Simulation summary

Compound, System, Method, Remark, Principal ⁴⁷Ti hyperfine value (smallest in size) [MHz], Principal ⁴⁷Ti hyperfine value (middle in size) [MHz], Principal ⁴⁷Ti hyperfine value (largest in size) [MHz], Core-polarization part of the isotropic ⁴⁷Ti hyperfine coupling [MHz]
antiferrodistortive O3SrTi, "Ni-on-Ti substitution, charge -2, spin 1, about C4h symmetry, nucleus: Ti with 6 O at 1.82 to 2.05 Å, 3.85 Å from the atom with the most spin, mean of 6 alike", HSE06, hardly checked against measurements for such a metal; some of the distortion may be the host's own, -1.86, -1.87, -2.81, 0.33